1. PbAl3Ca8Ba4 (Cm): PBEsol volume 38.3 A^3/atom